Computed values

Within DFT-r2SCAN, the (11$\bar{2}$0) surface plane of rhombohedral GaTi$_6$N (space group R$\bar{3}$) (slab thickness = 7.7 Å) is found to have a ⟨d$_{NN}$⟩ of 2.115 Å, a slab thickness d between the centres of the outermost atoms of 6.747 Å and a minimum nearest-neighbour distance of 1.950 Å. Within DFT-r2SCAN, the (100) surface plane of monoclinic Ni$_2$Pt (space group C2/m) (slab thickness = 7.7 Å) is found to have a ⟨d$_{NN}$⟩ of 2.494 Å, a slab thickness d between the centres of the outermost atoms of 6.305 Å and a minimum nearest-neighbour distance of 2.451 Å. Within DFT-r2SCAN, the (0001) surface of TiRh3 (space group P63/mmc) (10.8 Å film) is found to have a ⟨d$_{NN}$⟩ of 2.575 Å, a slab thickness d between the centres of the outermost atoms of 8.636 Å and a minimum nearest-neighbour distance of 2.525 Å. The (11$\bar{2}$0) surface plane of trigonal CoFe$_5$ (space group P$\bar{3}$m1) (slab thickness = 4.0 Å) was studied in DFT-PBEsol, where its ⟨d$_{NN}$⟩ equals 2.356 Å, its slab thickness d between the centres of the outermost atoms equals 1.980 Å and its minimum nearest-neighbour distance equals 2.325 Å. The (11$\bar{2}$0) surface plane of rhombohedral NbTa$_2$HfC$_4$ (space group R3m) (slab thickness = 6.3 Å) was studied in DFT-r2SCAN, where its ⟨d$_{NN}$⟩ equals 2.114 Å, its slab thickness d between the centres of the outermost atoms equals 4.771 Å and its minimum nearest-neighbour distance equals 2.061 Å. The (10$\bar{1}$0) surface plane of trigonal AgBa$_2$ (space group P$\bar{3}$m1) (slab thickness = 16.4 Å) was studied in DFT-r2SCAN, where its ⟨d$_{NN}$⟩ equals 3.312 Å, its slab thickness d between the centres of the outermost atoms equals 14.87 Å and its minimum nearest-neighbour distance equals 3.284 Å. The (100) surface plane of monoclinic Al$_2$Ga$_4$AsSb$_5$ (space group C2) (slab thickness = 19.2 Å) was studied in DFT-HSE06, where its ⟨d$_{NN}$⟩ equals 2.576 Å, its slab thickness d between the centres of the outermost atoms equals 17.70 Å and its minimum nearest-neighbour distance equals 2.444 Å. The (010) surface of SrYCuSe3 (space group P21/m) (8.1 Å film) was studied in DFT-HSE06, where its ⟨d$_{NN}$⟩ equals 2.618 Å, its slab thickness d between the centres of the outermost atoms equals 7.401 Å and its minimum nearest-neighbour distance equals 2.359 Å.